Calculated properties

Crystal  Space group  Case  Functional  Median free path (heat carriers) [nm]  Median speed (heat carriers) [km/s]  Median lifetime (heat carriers) [ps]
GaAl3As4  P-43m  at 300 K  DFT-r2SCAN  300  2.8  100
Ba2ZrSe2S2  I4/mmm  at 300 K  r2SCAN+rVV10  7.1  2.8  2.0
gallosilicate sodalite Na4Ga3Si3O12Cl  -  at 600 K  DFT-r2SCAN  33  2.7  9.6
olivine-type beryllium aluminate  -  at 600 K  DFT-r2SCAN  17  6.3  2.4